Within r2SCAN meta-GGA, the AgSbTeO$_6$ (0001) surface in P$\bar{3}$1c, #163 is found to have a valence band maximum below the vacuum level of 6.02 eV.

the AgZn$_2$BO$_4$ (010) surface in Pmn2$_1$, #31 was studied in r2SCAN meta-GGA, where its valence band maximum below the vacuum level equals 5.60 eV.

the raspite-type PbWO$_4$ (001) surface was studied in r2SCAN+rVV10, where its valence band maximum below the vacuum level equals 6.69 eV.

the Mg$_4$TeSe$_2$S (114) surface in P$\bar{4}$m2, #115 was studied in r2SCAN+rVV10, where its valence band maximum below the vacuum level equals 6.01 eV.

the LaTeI (001) surface in Pmmn, #59 was studied in r2SCAN meta-GGA, where its valence band maximum below the vacuum level equals 6.26 eV.

the Ca$_5$Zr$_3$F$_{22}$ (001) surface in P2$_1$2$_1$2, #18 was studied in r2SCAN meta-GGA, where its valence band maximum below the vacuum level equals 8.42 eV.

the Cu$_8$Ga$_7$SbO$_{16}$ (120) surface in C2/m, #12 was studied in r2SCAN meta-GGA, where its valence band maximum below the vacuum level equals 4.84 eV.

the rock-salt ScN (100) surface was studied in r2SCAN meta-GGA, where its valence band maximum below the vacuum level equals 3.69 eV.

Within DFT-LDA, the AgZn$_2$InS$_4$ (102) surface in I$\bar{4}$2m, #121 is found to have a valence band maximum below the vacuum level of 5.90 eV.

the CdGa$_4$Bi$_4$S (11$\bar{2}$0) surface in R3m, #160 was studied in r2SCAN meta-GGA, where its valence band maximum below the vacuum level equals 4.51 eV.

Within r2SCAN+rVV10, the (010) surface of SrGeSe2 in P21/c is found to have a valence band maximum below the vacuum level of 4.37 eV.

Within r2SCAN meta-GGA, the pyrochlore Y$_2$Mn$_2$O$_7$ (211) surface is found to have a valence band maximum below the vacuum level of 5.09 eV.

Within r2SCAN meta-GGA, the Mg$_3$Mo$_2$O$_9$ (101) surface in Pnma, #62 is found to have a valence band maximum below the vacuum level of 6.38 eV.

The (110) surface of Y$_2$O$_2$(CO$_3$) in Cmcm, #63 was studied in r2SCAN meta-GGA, where its valence band maximum below the vacuum level equals 6.71 eV.

the MgIn$_2$S$_4$ (210) surface in P4$_1$22, #91 was studied in r2SCAN+rVV10, where its valence band maximum below the vacuum level equals 6.17 eV.

the BaZrTeO$_6$ (0001) surface in P$\bar{3}$1c, #163 was studied in r2SCAN meta-GGA, where its valence band maximum below the vacuum level equals 4.76 eV.

The (111) surface of cubic Li3Bi in Fm-3m was studied in r2SCAN+rVV10, where its valence band maximum below the vacuum level equals 3.04 eV. Experimentally, Li3Bi (Fm-3m) has an ionisation energy of 3.6 eV (photoemissive threshold).

Within r2SCAN meta-GGA, the (10-1) surface of SrCa(O2)2 in C2 is found to have a valence band maximum below the vacuum level of 4.72 eV.

the NbSeOF$_7$ (100) surface in Pnma, #62 was studied in r2SCAN+rVV10, where its valence band maximum below the vacuum level equals 9.98 eV.

the chalcopyrite MgSnAs$_2$ (110) surface was studied in r2SCAN+rVV10, where its valence band maximum below the vacuum level equals 5.43 eV.

The (001) surface of CoMn2O4 in I41/amd was studied in r2SCAN+U+rVV10, where its valence band maximum below the vacuum level equals 5.15 eV.

Within r2SCAN+rVV10, the TlPt$_2$S$_3$ (0001) surface in P$\bar{3}$m1, #164 is found to have a valence band maximum below the vacuum level of 5.22 eV.

Within r2SCAN+rVV10, the Cs$_6$K$_3$AlSb$_4$ (10$\bar{1}$2) surface in P6$_3$/mmc, #194 is found to have a valence band maximum below the vacuum level of 2.18 eV.

the Ra$_4$ZrO$_6$ (11$\bar{2}$0) surface in R$\bar{3}$c, #167 was studied in r2SCAN meta-GGA, where its valence band maximum below the vacuum level equals 3.34 eV.